Computed values

HSE run on Zr2Au2In (No. 136) finished: calculated band gap = 0.00 eV
HSE03 run on MgCu3Zn2(10-10) (No. 194), 7.2 Å thick layer finished: calculated band gap = 0.00 eV
HISS run on RuIr2Co, (100) film, about 8 Å thick ({110} on the underlying tetragonal axes) finished: calculated band gap = 0.00 eV
HISS run on Fe4CoPt3(100) (No. 139), 5.6 Å thick layer finished: calculated band gap = 0.00 eV
HSE run on Mn2Pt5Zn, film, in (100) orientation,, roughly 8 Å in thickness, a {110} face of the cubic parent, outermost manganese substituted with chromium finished: calculated band gap = 0.00 eV
optB88-vdW run on Al4NP3 (R3m), (11-20) surface, 3.7 Å film finished: calculated band gap = 2.36 eV
HSE run on ScZrIn, film, in (100) orientation,, around 8 Å in thickness finished: calculated band gap = 0.00 eV
HSE run on CdZn4Te5 (Cm), (010) surface, 4.3 Å film finished: calculated band gap = 3.11 eV
SG4 run on V6ZnHgN (I4/mmm) finished: calculated band gap = 0.00 eV
HSE12 run on Ca2PbBr6 (No. 162) finished: calculated band gap = 4.83 eV
HSE run on BaRuP(100) (No. 129), 6.0 Å thick layer finished: calculated band gap = 0.00 eV
HSE run on FeRh4(101) (No. 139), 7.9 Å thick layer (remark: not the ground state) finished: calculated band gap = 0.00 eV